We ran transition-state theory on HSE06-D3(BJ)//r²SCAN+rVV10 on H2O adsorbed on a full inhibitor layer of pivalic acid (bound by tBuCOOH + OH* → C5H9O2* + H2O; 2.8 per nm²) on a-SiO₂ (4.1 OH/nm²) (1.45 nm² cell, gas at 10 Pa) (remark: r2SCAN+rVV10 missed its lab check on layers' densities and losses; one patch of a glass that a learned potential made; the slab has a lower form) and found that its log10 of the fractional coverage of physisorbed or chemisorbed intact molecules in equilibrium with the gas at 250 °C, not counting reactions is -6.5.

When (benzene)(1,3-cyclohexadiene)ruthenium adsorbed on a full inhibitor layer of acetylacetone (enol) (bound by Hacac + NH2* → C5H7O2* + NH3; 3.4 per nm²) on amorphous Si₃N₄ with 4.3 NH₂ and 4.3 NH per 100 Å² of surface (1.16 nm² cell, gas at 10 Pa) is calculated with transition-state theory on rev-vdW-DF2//r²SCAN+rVV10 (remark: not checked against measurements; one patch of a glass that a learned potential made; the slab has a lower form; with estimated vibrations), the log10 of the fractional coverage of physisorbed or chemisorbed intact molecules in equilibrium with the gas at 250 °C, not counting reactions is -9.7.